Formula  Case  Theory  Remark  Result
the reaction CH3CH* → CH2CH* + H* on Al/Ir-terminated IrAl(110)  -  harmonic transition-state theory on rev-vdW-DF2  this method missed its lab check on barriers  log₁₀ of the forward rate constant kf (s⁻¹) at 200 °C 7.9; log₁₀ of the forward rate constant kf (s⁻¹) at 300 °C 8.7; log₁₀ of the forward rate constant kf (s⁻¹) at 400 °C 9.3; lg(k_rev/s⁻¹) at 300 °C, site-normalised, unit coverages 3.6
isolated Si⁰–Br⁰ atom pair  μ < 0 if Br is δ−, lowest-energy electronic solution found  scalar-relativistic r2SCAN  -  dipole moment at R = 0.5 Å 1.05 D; dipole moment at R = 0.6 Å 1.78 D; dipole moment at R = 0.7 Å 2.69 D; dipole moment at R = 0.8 Å 3.58 D; dipole moment at R = 0.9 Å 3.68 D; dipole moment at R = 1 Å 3.61 D